{"compound": "In₅Zn₃Ba₂", "space_group": "Ibam", "method": "r2SCAN meta-GGA", "ωp [eV]": 4.42, "Fermi-surface rms average of vF [×10⁵ m/s]": 7.18, "resistivity–mean free path product (ρλ) [×10⁻¹⁶ Ω m²]": 19.3, "minimum plasma frequency [eV]": 4.11, "plasma frequency along the direction where it is highest [eV]": 4.59, "ρλ along the most favorable axis [×10⁻¹⁶ Ω m²]": 17.9}
{"compound": "AgPd₄Sb", "space_group": "C2/m", "method": "r2SCAN meta-GGA", "ωp [eV]": 5.37, "Fermi-surface rms average of vF [×10⁵ m/s]": 6.76, "resistivity–mean free path product (ρλ) [×10⁻¹⁶ Ω m²]": 12.2, "minimum plasma frequency [eV]": 4.43, "plasma frequency along the direction where it is highest [eV]": 5.96, "ρλ along the most favorable axis [×10⁻¹⁶ Ω m²]": 10.1}
{"compound": "Ba4SnTeI2", "space_group": "P2/m", "method": "r2SCAN+rVV10", "ωp [eV]": 0.47, "Fermi-surface rms average of vF [×10⁵ m/s]": 1.90, "resistivity–mean free path product (ρλ) [×10⁻¹⁶ Ω m²]": 472, "minimum plasma frequency [eV]": 0.37, "plasma frequency along the direction where it is highest [eV]": 0.60, "ρλ along the most favorable axis [×10⁻¹⁶ Ω m²]": 276}
{"compound": "MnVAs", "space_group": "Pnma", "method": "r2SCAN meta-GGA", "ωp [eV]": 1.03, "Fermi-surface rms average of vF [×10⁵ m/s]": 1.41, "resistivity–mean free path product (ρλ) [×10⁻¹⁶ Ω m²]": 78.9, "minimum plasma frequency [eV]": 0.94, "plasma frequency along the direction where it is highest [eV]": 1.19, "ρλ along the most favorable axis [×10⁻¹⁶ Ω m²]": 67.4}
{"compound": "MgAu6Zn12", "space_group": "R-3", "method": "r2SCAN meta-GGA", "ωp [eV]": 5.57, "Fermi-surface rms average of vF [×10⁵ m/s]": 8.87, "resistivity–mean free path product (ρλ) [×10⁻¹⁶ Ω m²]": 14.9, "minimum plasma frequency [eV]": 5.27, "plasma frequency along the direction where it is highest [eV]": 6.13, "ρλ along the most favorable axis [×10⁻¹⁶ Ω m²]": 12.7}
{"compound": "Sr4Nb3MoO12", "space_group": "Im-3m", "method": "r2SCAN+U", "ωp [eV]": 2.40, "Fermi-surface rms average of vF [×10⁵ m/s]": 3.83, "resistivity–mean free path product (ρλ) [×10⁻¹⁶ Ω m²]": 34.6, "spin polarization of the current [%]": -100}
{"compound": "AlNi₂Gd₂", "space_group": "Immm", "method": "r2SCAN meta-GGA", "ωp [eV]": 3.26, "Fermi-surface rms average of vF [×10⁵ m/s]": 3.32, "resistivity–mean free path product (ρλ) [×10⁻¹⁶ Ω m²]": 16.5, "minimum plasma frequency [eV]": 2.67, "plasma frequency along the direction where it is highest [eV]": 3.81, "ρλ along the most favorable axis [×10⁻¹⁶ Ω m²]": 14.4}
{"compound": "PtRu₄Zr₅", "space_group": "P4/mmm", "method": "r2SCAN meta-GGA", "ωp [eV]": 4.39, "Fermi-surface rms average of vF [×10⁵ m/s]": 4.52, "resistivity–mean free path product (ρλ) [×10⁻¹⁶ Ω m²]": 12.8, "minimum plasma frequency [eV]": 4.28, "plasma frequency along the direction where it is highest [eV]": 4.58, "ρλ along the most favorable axis [×10⁻¹⁶ Ω m²]": 10.8}
{"compound": "Pt₂Ni₆Fe", "space_group": "C2/m", "method": "r2SCAN meta-GGA", "ωp [eV]": 4.80, "Fermi-surface rms average of vF [×10⁵ m/s]": 3.52, "resistivity–mean free path product (ρλ) [×10⁻¹⁶ Ω m²]": 10.6, "minimum plasma frequency [eV]": 4.45, "plasma frequency along the direction where it is highest [eV]": 5.12, "ρλ along the most favorable axis [×10⁻¹⁶ Ω m²]": 9.53}
{"compound": "Ag3MoBr6Cl2", "space_group": "C2/m", "method": "r2SCAN+U+rVV10", "ωp [eV]": 1.32, "Fermi-surface rms average of vF [×10⁵ m/s]": 1.57, "resistivity–mean free path product (ρλ) [×10⁻¹⁶ Ω m²]": 48.8, "minimum plasma frequency [eV]": 1.08, "plasma frequency along the direction where it is highest [eV]": 1.67, "ρλ along the most favorable axis [×10⁻¹⁶ Ω m²]": 33.6}
{"compound": "Y2Sc3Sn2", "space_group": "C2/m", "method": "r2SCAN meta-GGA", "ωp [eV]": 1.43, "Fermi-surface rms average of vF [×10⁵ m/s]": 1.83, "resistivity–mean free path product (ρλ) [×10⁻¹⁶ Ω m²]": 46.8, "minimum plasma frequency [eV]": 0.67, "plasma frequency along the direction where it is highest [eV]": 2.16, "ρλ along the most favorable axis [×10⁻¹⁶ Ω m²]": 21.4}
{"compound": "AgRu₅Y₆", "space_group": "Immm", "method": "r2SCAN meta-GGA", "ωp [eV]": 4.81, "Fermi-surface rms average of vF [×10⁵ m/s]": 5.80, "resistivity–mean free path product (ρλ) [×10⁻¹⁶ Ω m²]": 13.0, "minimum plasma frequency [eV]": 4.77, "plasma frequency along the direction where it is highest [eV]": 4.86, "ρλ along the most favorable axis [×10⁻¹⁶ Ω m²]": 12.5}